First-principles data

Formula  Symmetry  Functional  Remark  Relative energy E_rel (reference: Pmm2 ordering) [meV atom⁻¹]
CaSnCd2O4  Aem2  r2SCAN  doubtful: it includes the strain energy of another functional's geometry  -43.98
AgGa3AsPSe2  P1  HSE06  -  -1.149